Calculated properties

We ran GGA-PBEsol on hcp Y [P63/mmc] and found that its density of states within about 0.2 eV of the Fermi level is 1.944 states/eV per atom, its mean Fermi velocity is 2.651 10⁵ m/s, its Drude plasma energy (mean over directions) is 4.149 eV, its Drude plasma energy (in the basal plane) is 3.490 eV, its Drude plasma energy (along c) is 5.222 eV and its resistivity times mean free path, ρλ (mean over directions) is 9.837 10⁻¹⁶ Ω m². We ran DFT-LDA on fluorite-type PtGa2 [Fm-3m] (-1% biaxial strain in the (110) plane) and found that its density of states within about 0.2 eV of the Fermi level is 0.371 states/eV per atom, its mean Fermi velocity is 10.69 10⁵ m/s and its mean in-plane stress, positive in tension is -1.414 GPa. We ran GGA-PBE on AgCu$_{2}$Al [P-6m2] (same cell size and shape as AgCu$_{2}$Sn) and found that its density of states within about 0.2 eV of the Fermi level is 0.359 states/eV per atom. We ran WC on LuTl$_{3}$ [Pm-3m] (same cell size and shape as LuIn$_{3}$) (remark: doubtful) and found that its density of states within about 0.2 eV of the Fermi level is 0.381 states/eV per atom and its mean Fermi velocity is 8.336 10⁵ m/s.